Calculated properties

Calculations on hydrogen in an interstitial position (H(i)) in rhombohedral CdPdF6 [R-3] with r2SCAN with HSE06 band edges yield a ZPL for capture of a valence-band hole (initial charge state 0) of 2.45 eV, a Franck–Condon shift for hole capture at charge 0 of 1.19 eV, a luminescence band maximum for radiative capture of a hole by the defect with charge 0 of 1.26 eV and a FWHM at 300 K of the luminescence from hole capture by a centre of charge 0 of 0.65 eV.